First-principles data

P21/c-phase Hf0.5Zr0.5O2 with 12.5% of cation sites Al, 6.25% of cation sites Si and 3.12% of O sites vacant to compensate charge, zero pressure, one Hf13Zr13Al4Si2O62 SQS; r2SCAN+rVV10; monoclinic angle: 99.7 degrees; volume per cation site: 33.94 Å³
monoclinic HfO2 (P21/c) alloyed with Sn at 25% of the metal sites, zero pressure, one Hf24Sn8O64 SQS; r2SCAN+rVV10; monoclinic angle: 97.9 degrees; volume per cation site: 34.60 Å³
P21/c Hf0.5Zr0.5O2 with 18.8% of the cations replaced by Fe, charge-balanced by O vacancies at 4.69% site concentration, zero pressure, one Hf13Zr13Fe6O61 SQS; r2SCAN+rVV10 (remark: an electronic state is unsure); monoclinic angle: 99.4 degrees; volume per cation site: 34.12 Å³; net spin moment of the cell (from a start with parallel spins): 30 μB
P21/c-phase HfO2 with 12.5% of cation sites Al, 6.25% of cation sites Ge and 3.12% of O sites vacant to compensate charge, zero pressure, one Hf26Al4Ge2O62 SQS; r2SCAN+rVV10; monoclinic angle: 98.9 degrees; volume per cation site: 33.42 Å³
Al-doped monoclinic Hf0.5Zr0.5O2 (P21/c) with 6.25% of cation sites doped, charge-compensating O vacancies on 1.56% of O sites and uncompensated O vacancies on a further 1.56%, zero pressure, one Hf15Zr15Al2O62 SQS; r2SCAN+rVV10; monoclinic angle: 99.1 degrees; volume per cation site: 34.24 Å³
P21/c-phase ZrO2 with 12.5% of the cation sites taken by Gd and 6.25% of the anion sites taken by F, zero pressure, one Zr28Gd4O60F4 SQS; r2SCAN+rVV10; monoclinic angle: 99.1 degrees; volume per cation site: 36.12 Å³
P21/c ZrO2 with 3.12% of the cations replaced by Mg, charge-balanced by O vacancies at 1.56% site concentration, on a (001) polar-phase template at -3% epitaxial strain, in its own energetically favored orientation, one Zr31MgO63 quasirandom configuration; r2SCAN+rVV10; monoclinic angle: 97.6 degrees; volume per cation site: 33.65 Å³; mean in-plane stress (positive if tensile): -14.0 GPa
monoclinic ZrO2 (P21/c) alloyed with Ti at 6.25% of the metal sites, on a (001) polar-phase template at -1% epitaxial strain, in its own energetically favored orientation, one Zr30Ti2O64 quasirandom configuration; r2SCAN+rVV10; monoclinic angle: 98.2 degrees; volume per cation site: 34.07 Å³; mean in-plane stress (positive if tensile): -4.5 GPa
monoclinic Hf0.5Zr0.5O2 (P21/c) alloyed with Ce at 12.5% of the metal sites, on a (001) polar-phase template at -2% epitaxial strain, in its own energetically favored orientation, one Hf14Zr14Ce4O64 quasirandom configuration; r2SCAN+rVV10 (remark: the monoclinic phase is strongly distorted); monoclinic angle: 98.4 degrees; volume per cation site: 34.85 Å³; mean in-plane stress (positive if tensile): -7.1 GPa
monoclinic ZrO2 (P21/c), 6.25% Ce on cation sites, with adjacent dopant planes stacked along the polar phase's c axis, Zr30Ce2O64 cell at its equilibrium lattice parameters; r2SCAN+rVV10; monoclinic angle: 99.0 degrees; volume per cation site: 35.50 Å³
monoclinic (P21/c) HfO2 with Al on 3.12% of the cation sites, Sc on 3.12% of the cation sites and compensating vacancies on 1.56% of the O sites, stress-free, one quasi-random Hf30AlScO63 cell; r2SCAN+rVV10; monoclinic angle: 99.6 degrees; volume per cation site: 34.04 Å³
P21/c monoclinic phase of ZrO2 with N dopants at 3.12% of anion sites and charge-neutralizing O vacancies at 1.56% of sites, Zr32O61N2 cell at its equilibrium lattice parameters; r2SCAN+rVV10; monoclinic angle: 99.3 degrees; volume per cation site: 35.17 Å³
ZrO2 in the monoclinic P21/c phase, lattice-matched to the polar phase's (101) plane under -2% biaxial strain, in its own preferred orientation by energy; r2SCAN+rVV10 (remark: the monoclinic phase is strongly distorted); monoclinic angle: 95.7 degrees; volume per cation site: 35.22 Å³; mean in-plane stress (positive if tensile): -1.0 GPa
P21/c HfO2 with 9.38% of the cations replaced by Be, charge-balanced by O vacancies at 4.69% site concentration, zero pressure, one Hf29Be3O61 SQS; r2SCAN+rVV10; monoclinic angle: 99.1 degrees; volume per cation site: 34.16 Å³
P21/c-phase Hf0.5Zr0.5O2 with 6.25% of cation sites Gd, 3.12% of cation sites Ce and 1.56% of O sites vacant to compensate charge, zero pressure, one Zr15Hf14Gd2CeO63 SQS; r2SCAN+rVV10; monoclinic angle: 99.2 degrees; volume per cation site: 35.47 Å³
HfO2 in the monoclinic P21/c phase, lattice-matched to the polar phase's (001) plane under +2% biaxial strain, in its own preferred orientation by energy; r2SCAN+rVV10; monoclinic angle: 99.7 degrees; volume per cation site: 34.43 Å³; mean in-plane stress (positive if tensile): -0.2 GPa
P21/c Hf0.5Zr0.5O2 with 6.25% of the cations replaced by Sm, charge-balanced by O vacancies at 1.56% site concentration, zero pressure, one Hf15Zr15Sm2O63 SQS; r2SCAN+rVV10; monoclinic angle: 99.1 degrees; volume per cation site: 35.34 Å³
P21/c-phase HfO2 with 6.25% of the cation sites taken by Al and 3.12% of the anion sites taken by F, zero pressure, one Hf30Al2O62F2 SQS; r2SCAN+rVV10; monoclinic angle: 99.0 degrees; volume per cation site: 34.05 Å³
P21/c-phase ZrO2 with 6.25% of cation sites Al, 6.25% of cation sites Y and 3.12% of O sites vacant to compensate charge, zero pressure, one Zr28Al2Y2O62 SQS; r2SCAN+rVV10; monoclinic angle: 99.3 degrees; volume per cation site: 35.12 Å³
monoclinic P21/c phase of Hf0.5Zr0.5O2 with 6.25 cat.% Sn and an uncompensated O-vacancy site fraction of 3.12%, zero pressure, one Hf15Zr15Sn2O62 SQS; r2SCAN+rVV10; monoclinic angle: 98.5 degrees; volume per cation site: 34.52 Å³
P21/c-phase ZrO2 with 3.12% of the cation sites taken by La and 1.56% of the anion sites taken by Cl, zero pressure, one Zr31LaO63Cl SQS; r2SCAN+rVV10; monoclinic angle: 98.9 degrees; volume per cation site: 35.49 Å³
P21/c-phase HfO2 with 12.5% of cation sites Gd, 6.25% of cation sites Ge and 3.12% of O sites vacant to compensate charge, zero pressure, one Hf26Gd4Ge2O62 SQS; r2SCAN+rVV10 (remark: a more distorted form of the stress-free monoclinic phase is lower); monoclinic angle: 98.2 degrees; volume per cation site: 35.03 Å³
P21/c ZrO2 with 3.12% of the cations replaced by Sc and 3.12% by Ta, zero pressure, one Zr30ScTaO64 SQS; r2SCAN+rVV10; monoclinic angle: 99.2 degrees; volume per cation site: 34.90 Å³
monoclinic (P21/c) HfO2 with Al on 3.12% of the cation sites, Gd on 3.12% of the cation sites and compensating vacancies on 1.56% of the O sites, stress-free, one quasi-random Hf30AlGdO63 cell; r2SCAN+rVV10; monoclinic angle: 99.4 degrees; volume per cation site: 34.24 Å³